Computed values

RuO₄ on fluorinated m-HfO₂(001) (7.6 bridging F/nm²), adsorbed without dissociation, 0.95/nm² by RPA@PBEsol//r2SCAN+rVV10 (remark: not checked against measurements; one of several forms of this termination; the surface is metastable, as it has a lower form) -> adsorption energy (negative if bound) -0.64 eV
SiHCl₃ on Rh(211) by RPBE//rev-vdW-DF2 (remark: the same calculation in rev-vdW-DF2 missed its lab check; some starts fell apart, so it may be short-lived) -> adsorption energy (negative if bound) 0.13 eV, formation energy (against HCl(g), SiH4(g) and H2(g)) -2.01 eV
CH₃I adsorbed on the silicon-terminated (021) face of the C49 polymorph of TiSi₂ (a axis shortest, b axis longest) by optB88-vdW//rev-vdW-DF2 (remark: the same calculation in rev-vdW-DF2 missed its lab check) -> adsorption energy (negative if bound) -0.56 eV, formation energy (against CH4(g), HI(g) and H2(g)) 0.07 eV
SiMe3(OH) adsorbed on Ru(0001), with a full layer of H in fcc hollows, coverage 0.99 per nm², intact by rev-vdW-DF2 (remark: not checked against measurements) -> adsorption energy (negative if bound) -0.37 eV
W(CO)6 adsorbed on TiN(111), with a full layer of O in the places of the next N, and H on one O in three, coverage 1.08 per nm², intact by vdW-DF2 (remark: not checked against measurements; an idealized termination) -> adsorption energy (negative if bound) -0.50 eV
SiHCl₃ on α-quartz SiO₂(0001) with 9.7 geminal silanols per nm², adsorbed without dissociation, 0.70/nm² by RPBE-D3//r2SCAN+rVV10 (remark: the same calculation in r2SCAN+rVV10 missed its lab check) -> adsorption energy (negative if bound) -0.30 eV
HfCl₄ adsorption on OH- and H-covered Si(100)-2×1, one OH and one H per dimer, all OH on the same side of the row, adsorbed without dissociation, 0.85/nm² by ωB97M-V//r2SCAN+rVV10 (remark: not checked against measurements) -> adsorption energy (negative if bound) -1.45 eV
SiF₃CH₃(ads) on Si-terminated t-MoSi₂(112) (F precoverage = 14.5 nm⁻²), periodic surface cell of 1.24 square nanometres by RPBE//rev-vdW-DF2 (remark: the same calculation in rev-vdW-DF2 missed its lab check on clean surfaces; the surface itself rearranges; the layer rearranges into a lower form than its reference; an adsorbed state may be short-lived; may include a further rebuilding of the surface) -> adsorption energy (negative if bound) 0.12 eV, change in adsorption energy from the clean surface (positive if weaker) 0.01 eV
HfCl₄ adsorbed on the clean TaC(100) surface, adsorbed without dissociation, 0.78/nm² by r2SCAN+rVV10 (remark: this method missed its lab check) -> adsorption energy (negative if bound) -4.08 eV
ZrBr3 adsorbed on Si-terminated ZrSi2(021) (axes c < a < b) by rev-vdW-DF2 (remark: this method missed its lab check) -> adsorption energy (negative if bound) -3.65 eV, formation energy (against Zr(s), HBr(g) and H2(g)) -6.37 eV
HfCl₄ on the hydroxylated (1̄11) facet of monoclinic-phase ZrO₂ bearing 4.5 bridging OH nm⁻², adsorbed without dissociation, 0.75/nm² by RPA+rSE@PBEsol//r2SCAN+rVV10 (remark: not checked against measurements; a bond of the surface opens) -> adsorption energy (negative if bound) -3.32 eV
H₂* on mixed Ru/Si-terminated RuSi(110) (CsCl structure) by RPBE//rev-vdW-DF2 (remark: the same calculation in rev-vdW-DF2 missed its lab check) -> adsorption energy (negative if bound) -0.13 eV